Calculated properties

ordered CaI1.25Br0.75 [#8] by r2SCAN -> mh* (harmonic average over directions) 1.327 mₑ, ΔE_mix vs. Pnnm CaBr2 and Pnnm CaI2 9.927 meV/atom
ordered Hf0.25Zr0.75O2 [#38] by r2SCAN (remark: doubtful) -> mh* (harmonic average over directions) 1.545 mₑ
CaO6PbTiZr [#82] by AM05 -> mh* (harmonic average over directions) 1.334 mₑ
ordered In0.4Al0.6As0.4P0.6 [#8] by PBEsol -> mh* (harmonic average over directions) 0.381 mₑ, ΔE_mix vs. Imm2 In2Al3P5 and Imm2 In2Al3As5 2.975 meV/atom